DFT results

## Na5AsS4F2 [Amm2]
r²SCAN results
static dielectric constant: 6.8